Calculated properties

* Si: silicon with 1 As and 2 C added, and 2 Si removed, structure d0e35a: PBEsol energy from the start 0.53 eV